With r2SCAN+rVV10, we obtain for wurtzite Al0.67Sc0.33N with O on 6.25% of the anion sites and compensating vacancies on 2.08% of the cation sites (stress-free, one quasi-random Al31Sc16N45O3 cell, uniform polarization reversal through the layered hexagonal structure) a VTS per cation of 21.96 Å^3, a (c/a)_TS of 1.286 and a calculated band gap (at the transition state) of 2.21 eV.
With r2SCAN+rVV10, we obtain for vacancy-compensated Ga-doped Pca2₁ Hf0.5Zr0.5O2, Ga on 6.25% of cation sites and vacancies on 1.56% of O sites (clamped to the polar phase's (001) plane at 0% biaxial strain, in its own lowest orientation, one quasi-random Hf15Zr15Ga2O63 cell) an average volume per cation of 33.34 Å^3 and a (σxx + σyy)/2 with z along the plane normal, tensile positive of 0.0 GPa.
Calculations on wurtzite Ga0.75Sc0.25N with O on 6.25% of the anion sites and compensating vacancies on 2.08% of the cation sites (stress-free, one quasi-random Ga35Sc12N45O3 cell, uniform polarization reversal through the layered hexagonal structure) with r2SCAN+rVV10 yield a VTS per cation of 23.01 Å^3, a (c/a)_TS of 1.334 and a calculated band gap (at the transition state) of 2.09 eV.
With r2SCAN+rVV10, we obtain for vacancy-compensated Sc-doped Pca2₁ HfO2, Sc on 6.25% of cation sites and vacancies on 1.56% of O sites (stress-free, one quasi-random Hf30Sc2O63 cell, uniform polarization reversal with oxygen crossing the cation planes, through Pbcm) a VTS per cation of 32.45 Å^3 and a calculated band gap (at the transition state) of 3.80 eV.
With r2SCAN+rVV10, we obtain for polar Pca2₁ orthorhombic HfO2 ((001) film at 0% biaxial strain, lowest unconstrained path found for polarization reversal in 32 formula units) a VTS per cation of 33.15 Å^3 and a calculated band gap (at the transition state) of 5.07 eV.
Calculations on the polar Pca2₁ phase of HfO2 with 6.25 cat.% Ce ((111) film at +3% biaxial strain, one quasi-random Hf30Ce2O64 cell) with r2SCAN+rVV10 yield an average volume per cation of 34.81 Å^3, an average polar anion displacement relative to the fluorite structure of 0.242 Å and a (σxx + σyy)/2 with z along the plane normal, tensile positive of 9.3 GPa.
Calculations on wurtzite AlN containing 4.17 at.% boron relative to total cations ((0001) film at -3% biaxial strain, one quasi-random Al46B2N48 cell) with r2SCAN+rVV10 yield an average volume per cation of 19.42 Å^3, a lattice constant ratio (c/a) of 1.678, a mean internal coordinate u of 0.3736 and a (σxx + σyy)/2 with z along the plane normal, tensile positive of -16.9 GPa.
With r2SCAN+rVV10, we obtain for wurtzite BeO containing 8.33 at.% zinc relative to total cations (stress-free, one quasi-random Be44Zn4O48 cell) an average volume per cation of 14.37 Å^3, a lattice constant ratio (c/a) of 1.621 and a mean internal coordinate u of 0.3781.
With r2SCAN+rVV10, we obtain for the antipolar Pbca phase of HfO2 with Bi substituted on 6.25% of the cation sites and 1.56% of the O sites vacant for charge compensation (stress-free, one quasi-random Hf30Bi2O63 cell) an average volume per cation of 33.38 Å^3.
Calculations on B1-phase Al0.67Sc0.33N with In occupying 8.33% of cation sites (stress-free, one quasi-random Al28Sc16In4N48 cell) with r2SCAN+rVV10 yield an average volume per cation of 19.46 Å^3.
Calculations on vacancy-compensated Sc-doped Pca2₁ ZrO2, Sc on 18.8% of cation sites and vacancies on 4.69% of O sites (stress-free, one quasi-random Zr26Sc6O61 cell, uniform polarization reversal through the tetragonal structure) with r2SCAN+rVV10 (remark: a more distorted form of the stress-free polar phase is lower) yield a VTS per cation of 33.49 Å^3 and a calculated band gap (at the transition state) of 3.76 eV.
With r2SCAN+rVV10, we obtain for cation–anion codoped Pca2₁ Hf0.5Zr0.5O2 (Ga on 6.25% of cation sites, F on 3.12% of anion sites) (stress-free, one quasi-random Hf15Zr15Ga2O62F2 cell, lowest unconstrained path found for polarization reversal in 32 formula units) a VTS per cation of 33.60 Å^3 and a calculated band gap (at the transition state) of 4.64 eV.